{"compound": "Na6Ga3Al3Te4O24", "space_group": "I-43d", "system": "element: Na", "method": "DFT (r2SCAN)", "binding energy E_b of the least strongly bound sodium atom [eV]": 5.78, "extraction voltage of the most weakly bound Na atom [V]": 5.78, "negative of the relaxation volume of the lowest-energy Na vacancy [Å3]": 0.4, "M_tot(cell with one Na atom removed) − M_tot(pristine cell) [μB]": 0.97, "voltage for removal of the first Na atom [V]": 5.78}
{"compound": "Na2Si(PO4)2", "space_group": "P-3", "system": "element: Na", "method": "DFT (r2SCAN)", "binding energy E_b of the least strongly bound sodium atom [eV]": 4.80, "extraction voltage of the most weakly bound Na atom [V]": 4.80, "negative of the relaxation volume of the lowest-energy Na vacancy [Å3]": 20.6, "M_tot(cell with one Na atom removed) − M_tot(pristine cell) [μB]": 1}
{"compound": "Na5SbO5", "space_group": "C2/c", "system": "element: Na", "method": "DFT (r2SCAN)", "binding energy E_b of the least strongly bound sodium atom [eV]": 3.48, "extraction voltage of the most weakly bound Na atom [V]": 3.48, "negative of the relaxation volume of the lowest-energy Na vacancy [Å3]": -2.6, "M_tot(cell with one Na atom removed) − M_tot(pristine cell) [μB]": 1, "voltage for removal of the first Na atom [V]": 3.48}
{"compound": "NaGa(PO4)F", "space_group": "C2/c", "system": "element: Na", "method": "DFT (r2SCAN)", "binding energy E_b of the least strongly bound sodium atom [eV]": 5.50, "extraction voltage of the most weakly bound Na atom [V]": 5.50, "negative of the relaxation volume of the lowest-energy Na vacancy [Å3]": -0.7, "M_tot(cell with one Na atom removed) − M_tot(pristine cell) [μB]": 1, "voltage for removal of the first Na atom [V]": 5.50}